HSE06 on r2SCAN geometries predicts that a Zn atom (bonded to 4 O; 2.99 Å from the defect) at an O vacancy (charge 0; the missing O was bonded to 1 In, 1 Ga and 1 Zn; nearest metals Ga at 1.5 Å, Zn at 1.7 Å, In at 2.3 Å, Zn at 3.0 Å and Zn at 3.2 Å) in amorphous InGaZnO4 of low density (5.24 g/cm³) (remark: such values missed their lab check; a learned potential made the glass; the structure isn't a minimum in HSE06) has a C_Q (e²qQ/h) of ⁶⁷Zn of -17.3 MHz.